C7H12O4 in C2
functional: r2SCAN+rVV10
Bader partial charge averaged over C sites: 0.44 e
Bader partial charge averaged over H sites: 0.14 e
Bader partial charge averaged over O sites: -1.19 e

plutonium antimonide in Fm-3m, cubic
functional: r2SCAN+rVV10
Bader partial charge averaged over Pu sites: 1.45 e
Bader partial charge averaged over Sb sites: -1.45 e

Mn3 O6 Re1 in P1, triclinic
functional: r2SCAN+U
Bader partial charge averaged over Mn sites: 1.57 e
Bader partial charge averaged over Re sites: 2.78 e
Bader partial charge averaged over O sites: -1.25 e

Au1 La4 Se1 Te2 in P2/m, monoclinic
functional: r2SCAN+rVV10
Bader partial charge averaged over La sites: 1.55 e
Bader partial charge averaged over Au sites: -1.92 e
Bader partial charge averaged over Te sites: -1.39 e
Bader partial charge averaged over Se sites: -1.50 e

trigonal tellurium
functional: r2SCAN+rVV10
Bader partial charge averaged over Te sites: 0.00 e

NaDyS2 in R-3m
functional: DFT-r2SCAN
Bader partial charge averaged over Na sites: 0.87 e
Bader partial charge averaged over Dy sites: 1.96 e
Bader partial charge averaged over S sites: -1.42 e

CsCl-type PrCd
functional: DFT-r2SCAN
Bader partial charge averaged over Pr sites: 1.13 e
Bader partial charge averaged over Cd sites: -1.13 e

Au5Zn7 in C2/m
functional: DFT-r2SCAN
Bader partial charge averaged over Au sites: -0.73 e
Bader partial charge averaged over Zn sites: 0.52 e

PbMgZnF6 in P-31c
functional: DFT-r2SCAN
Bader partial charge averaged over Pb sites: 1.66 e
Bader partial charge averaged over Mg sites: 1.79 e
Bader partial charge averaged over Zn sites: 1.51 e
Bader partial charge averaged over F sites: -0.83 e

Ba2 H6 Mn1 O16 P4 in P2$_{1}$/c, monoclinic
functional: r2SCAN+U
Bader partial charge averaged over Ba sites: 1.72 e
Bader partial charge averaged over Mn sites: 1.64 e
Bader partial charge averaged over H sites: 0.67 e
Bader partial charge averaged over P sites: 3.87 e
Bader partial charge averaged over O sites: -1.54 e

In1 Y5 in Cmmm, orthorhombic
functional: DFT-r2SCAN
Bader partial charge averaged over Y sites: 0.55 e
Bader partial charge averaged over In sites: -2.29 e

Au4 Cu2 La3 in C2/m, monoclinic
functional: DFT-r2SCAN
Bader partial charge averaged over La sites: 1.62 e
Bader partial charge averaged over Cu sites: -0.29 e
Bader partial charge averaged over Au sites: -1.07 e

Cu1 Ga1 Ir1 Ni1 in F-43m, cubic
functional: DFT-r2SCAN
Bader partial charge averaged over Ni sites: 0.04 e
Bader partial charge averaged over Ir sites: -0.92 e
Bader partial charge averaged over Cu sites: 0.22 e
Bader partial charge averaged over Ga sites: 0.66 e

Sr3Mg5Zn6 in Immm
functional: DFT-r2SCAN
Bader partial charge averaged over Sr sites: 1.26 e
Bader partial charge averaged over Mg sites: 0.87 e
Bader partial charge averaged over Zn sites: -1.36 e

Hg1 In3 Na2 in Pmm2, orthorhombic
functional: DFT-r2SCAN
Bader partial charge averaged over Na sites: 0.81 e
Bader partial charge averaged over Hg sites: -0.69 e
Bader partial charge averaged over In sites: -0.31 e

C$_{5}$H$_{8}$N$_{2}$O$_{3}$ in P2$_{1}$, monoclinic
functional: r2SCAN+rVV10
Bader partial charge averaged over C sites: 0.87 e
Bader partial charge averaged over H sites: 0.26 e
Bader partial charge averaged over O sites: -1.24 e
Bader partial charge averaged over N sites: -1.33 e